Calculated properties

crystal & symmetry & system & functional & result \\
\hline
CsSbZn & P6$_3$/mmc & temperature: 600, bands: hse06, carriers: holes, doping: 19 & AMSET without the carriers' screening of phonons (r²SCAN's bands fitted to HSE06's, with spin-orbit coupling) & Seebeck coefficient calculated with AMSET at 600 K and a hole concentration of 10¹⁹ cm⁻³ 264 uV/K \\
S$_2$Sc$_2$Se$_3$Te$_2$Y$_2$ & P$\bar{1}$ & temperature: 600, bands: hse06, carriers: holes, doping: 19 & AMSET without the carriers' screening of phonons (r²SCAN's bands fitted to HSE06's, with spin-orbit coupling) & Seebeck coefficient calculated with AMSET at 600 K and a hole concentration of 10¹⁹ cm⁻³ 349 uV/K \\
AsHgP & P4$_1$2$_1$2 & temperature: 600, bands: hse06, carriers: holes, doping: 19 & AMSET without the carriers' screening of phonons (r²SCAN's bands fitted to HSE06's, with spin-orbit coupling) & Seebeck coefficient calculated with AMSET at 600 K and a hole concentration of 10¹⁹ cm⁻³ 382 uV/K; (S²σ)_max for hole doping (AMSET, T = 600 K) 20.6 μW/(cm K²); doping-optimised p-type AMSET power factor along the most favourable axis at 600 K 30.0 μW/(cm K²); ratio of the maximum p-type power factor along the best axis to the worst-axis power factor at the same carrier concentration (AMSET, 600 K) 1.9; peak p-type ZT at 600 K with an assumed lattice thermal conductivity 0.91 \\
Br$_2$Hf & P6$_3$/mmc & temperature: 600, bands: hse06, carriers: holes, doping: 19 & AMSET without the carriers' screening of phonons (r²SCAN's bands fitted to HSE06's, with spin-orbit coupling) & Seebeck coefficient calculated with AMSET at 600 K and a hole concentration of 10¹⁹ cm⁻³ 405 uV/K; (S²σ)_max for hole doping (AMSET, T = 600 K) 34.4 μW/(cm K²); doping-optimised p-type AMSET power factor along the most favourable axis at 600 K 50.7 μW/(cm K²); ratio of the maximum p-type power factor along the best axis to the worst-axis power factor at the same carrier concentration (AMSET, 600 K) 22.7; peak p-type ZT at 600 K with an assumed lattice thermal conductivity 1.34 \\
CdSb$_3$Zn$_2$ & P2$_1$/c & temperature: 600, bands: hse06, carriers: holes, doping: 19 & AMSET without the carriers' screening of phonons (r²SCAN's bands fitted to HSE06's, with spin-orbit coupling) & Seebeck coefficient calculated with AMSET at 600 K and a hole concentration of 10¹⁹ cm⁻³ 317 uV/K; (S²σ)_max for hole doping (AMSET, T = 600 K) 28.6 μW/(cm K²); doping-optimised p-type AMSET power factor along the most favourable axis at 600 K 51.3 μW/(cm K²); ratio of the maximum p-type power factor along the best axis to the worst-axis power factor at the same carrier concentration (AMSET, 600 K) 3.1; peak p-type ZT at 600 K with an assumed lattice thermal conductivity 1.05 \\
ordered ZnSb$_{0.5}$As$_{0.5}$ & Pca2$_1$ & temperature: 600, bands: hse06, carriers: holes, doping: 19 & AMSET without the carriers' screening of phonons (r²SCAN's bands fitted to HSE06's, with spin-orbit coupling) & Seebeck coefficient calculated with AMSET at 600 K and a hole concentration of 10¹⁹ cm⁻³ 231 uV/K; (S²σ)_max for hole doping (AMSET, T = 600 K) 17.7 μW/(cm K²); doping-optimised p-type AMSET power factor along the most favourable axis at 600 K 27.1 μW/(cm K²); ratio of the maximum p-type power factor along the best axis to the worst-axis power factor at the same carrier concentration (AMSET, 600 K) 2.2; peak p-type ZT at 600 K with an assumed lattice thermal conductivity 0.65 \\
AgAlAuGaTe$_4$ & I$\bar{4}$ & temperature: 600, bands: hse06, carriers: holes, doping: 19 & AMSET without the carriers' screening of phonons (r²SCAN's bands fitted to HSE06's, with spin-orbit coupling) & Seebeck coefficient calculated with AMSET at 600 K and a hole concentration of 10¹⁹ cm⁻³ 329 uV/K; (S²σ)_max for hole doping (AMSET, T = 600 K) 15.4 μW/(cm K²); doping-optimised p-type AMSET power factor along the most favourable axis at 600 K 15.6 μW/(cm K²); ratio of the maximum p-type power factor along the best axis to the worst-axis power factor at the same carrier concentration (AMSET, 600 K) 1.0; peak p-type ZT at 600 K with an assumed lattice thermal conductivity 0.53 \\
NaSbSnZn & P2$_1$2$_1$2$_1$ & temperature: 600, bands: hse06, carriers: holes, doping: 19 & AMSET without the carriers' screening of phonons (r²SCAN's bands fitted to HSE06's, with spin-orbit coupling) & Seebeck coefficient calculated with AMSET at 600 K and a hole concentration of 10¹⁹ cm⁻³ 335 uV/K; (S²σ)_max for hole doping (AMSET, T = 600 K) 27.2 μW/(cm K²); doping-optimised p-type AMSET power factor along the most favourable axis at 600 K 47.1 μW/(cm K²); ratio of the maximum p-type power factor along the best axis to the worst-axis power factor at the same carrier concentration (AMSET, 600 K) 3.3; peak p-type ZT at 600 K with an assumed lattice thermal conductivity 0.76 \\
chalcopyrite AgAlTe$_2$ & - & temperature: 600, bands: hse06, carriers: holes, doping: 19 & AMSET without the carriers' screening of phonons (r²SCAN's bands fitted to HSE06's, with spin-orbit coupling) & Seebeck coefficient calculated with AMSET at 600 K and a hole concentration of 10¹⁹ cm⁻³ 356 uV/K; (S²σ)_max for hole doping (AMSET, T = 600 K) 16.0 μW/(cm K²); doping-optimised p-type AMSET power factor along the most favourable axis at 600 K 16.8 μW/(cm K²); ratio of the maximum p-type power factor along the best axis to the worst-axis power factor at the same carrier concentration (AMSET, 600 K) 1.2; peak p-type ZT at 600 K with an assumed lattice thermal conductivity 0.53 \\
As$_2$BaCe & R$\bar{3}$m & temperature: 600, bands: hse06, carriers: holes, doping: 19 & AMSET without the carriers' screening of phonons (r²SCAN's bands fitted to HSE06's, with spin-orbit coupling) & Seebeck coefficient calculated with AMSET at 600 K and a hole concentration of 10¹⁹ cm⁻³ 424 uV/K; (S²σ)_max for hole doping (AMSET, T = 600 K) 22.8 μW/(cm K²); doping-optimised p-type AMSET power factor along the most favourable axis at 600 K 27.9 μW/(cm K²); ratio of the maximum p-type power factor along the best axis to the worst-axis power factor at the same carrier concentration (AMSET, 600 K) 1.3; peak p-type ZT at 600 K with an assumed lattice thermal conductivity 0.61 \\
SSe$_{11}$ & C2 & - & AMSET without the carriers' screening of phonons (r²SCAN's bands fitted to HSE06's, with spin-orbit coupling) & Seebeck coefficient calculated with AMSET at 600 K and a hole concentration of 10¹⁹ cm⁻³ 477 uV/K; 1/τ$_{POP}$ (holes, pure crystal, 600 K) 40.7 per ps \\
Ru2InGa4Al & Pnnm & temperature: 600, bands: hse06, carriers: holes, doping: 19 & AMSET without the carriers' screening of phonons (r²SCAN's bands fitted to HSE06's, with spin-orbit coupling) & Seebeck coefficient calculated with AMSET at 600 K and a hole concentration of 10¹⁹ cm⁻³ 279 uV/K; (S²σ)_max for hole doping (AMSET, T = 600 K) 16.9 μW/(cm K²); doping-optimised p-type AMSET power factor along the most favourable axis at 600 K 21.9 μW/(cm K²); ratio of the maximum p-type power factor along the best axis to the worst-axis power factor at the same carrier concentration (AMSET, 600 K) 3.0; peak p-type ZT at 600 K with an assumed lattice thermal conductivity 0.65 \\